[DFT (PBEsol)] barium gold arsenide BaAu₄As₂, (100) thin film, approximately 12 Å thick, indexed in the ordered unit cell, with Hg on the outermost Au sites: nearest-neighbor distance averaged over all atoms = 2.689 Å, height difference Δz between the highest and lowest atoms = 13.02 Å, distance from a substituted site to the nearest host atom in the film = 2.942 Å
[r2SCAN meta-GGA] Pt₄Cu₃Sn intermetallic in I4/mmm, (100) facet, 6.0 Å slab: nearest-neighbor distance averaged over all atoms = 2.618 Å, film thickness measured between the outermost atomic centers = 4.458 Å, minimum interatomic distance = 2.572 Å
[r2SCAN meta-GGA] CoPd₂ intermetallic in I4/mmm, (001) facet, 11.1 Å slab: nearest-neighbor distance averaged over all atoms = 2.605 Å, film thickness measured between the outermost atomic centers = 9.186 Å, minimum interatomic distance = 2.591 Å
[HSE06 hybrid DFT] CeSiO₄ in I4₁/amd, (110) facet, 9.9 Å slab: nearest-neighbor distance averaged over all atoms = 1.735 Å, film thickness measured between the outermost atomic centers = 9.213 Å, minimum interatomic distance = 1.628 Å
[r2SCAN meta-GGA] FeBaO₆I in P312, (112̄0) facet, 7.9 Å slab (remark: not the ground state): nearest-neighbor distance averaged over all atoms = 1.905 Å, film thickness measured between the outermost atomic centers = 6.956 Å, minimum interatomic distance = 1.674 Å
[r2SCAN meta-GGA] CaCu₂Zn₂ intermetallic in I4/mmm, (100) facet, 8.2 Å slab: nearest-neighbor distance averaged over all atoms = 2.528 Å, film thickness measured between the outermost atomic centers = 7.068 Å, minimum interatomic distance = 2.380 Å
[r2SCAN meta-GGA] palladium tin selenide PdSnSe₂ in R3̄m, (112̄0) facet, 5.9 Å slab: nearest-neighbor distance averaged over all atoms = 2.599 Å, film thickness measured between the outermost atomic centers = 4.295 Å, minimum interatomic distance = 2.527 Å
[DFT (PBEsol)] AlInBP₃ in Imm2, (010) facet, 5.5 Å slab: nearest-neighbor distance averaged over all atoms = 2.215 Å, film thickness measured between the outermost atomic centers = 4.362 Å, minimum interatomic distance = 1.942 Å
[r2SCAN meta-GGA] TiNb2Mo in Fm-3m, (110) surface, 11.3 Å film: nearest-neighbor distance averaged over all atoms = 2.719 Å, film thickness measured between the outermost atomic centers = 9.189 Å, minimum interatomic distance = 2.620 Å
[r2SCAN meta-GGA] strontium nickel germanide SrNiGe₂ in Cmmm, (100) facet, 6.2 Å slab: nearest-neighbor distance averaged over all atoms = 2.609 Å, film thickness measured between the outermost atomic centers = 4.642 Å, minimum interatomic distance = 2.319 Å
[r2SCAN meta-GGA] yttrium palladium germanide Y₂PdGe₂ in P4/mbm, (100) facet, 13.5 Å slab: nearest-neighbor distance averaged over all atoms = 2.748 Å, film thickness measured between the outermost atomic centers = 12.61 Å, minimum interatomic distance = 2.605 Å
[r2SCAN meta-GGA] ScNi₂Zn intermetallic in P4/mmm, (110) facet, 11.0 Å slab: nearest-neighbor distance averaged over all atoms = 2.519 Å, film thickness measured between the outermost atomic centers = 9.176 Å, minimum interatomic distance = 2.419 Å